Calculated properties

When the elementary step CCHCCHO* + O* → CCHCCO* + OH* on Ru(10-11) is calculated with optB88-vdW//rev-vdW-DF2 (remark: the same calculation in rev-vdW-DF2 missed its lab check), the activation barrier from the separately adsorbed reactants is 1.94 eV.